crystal & symmetry & method & remark & magnetic moment [Bohr magnetons per atom] \\
\hline
YZr$_3$MoTc$_7$ & P3m1 & r2SCAN & - & 0.00 \\
K$_2$TeSe$_2$ & Cmc2$_1$ & r²SCAN+rVV10 & - & 0.00 \\
As$_2$TeO$_8$ & P2$_1$/c & HSE06 & - & 0.00 \\
VMoO5F & P21 & r2SCAN & - & 0.00 \\
NaAlSn$_3$ & Pnma & HSE06+D3 & - & 0.00 \\
Ir$_2$B & P4$_2$/mnm & r2SCAN & - & 0.00 \\
Sm$_3$Ni$_2$B$_2$N$_3$ & I4/mmm & r2SCAN & 4f moments left out & 0.00 \\
SrAg$_2$Si$_2$ & I4/mmm & r2SCAN & - & 0.00 \\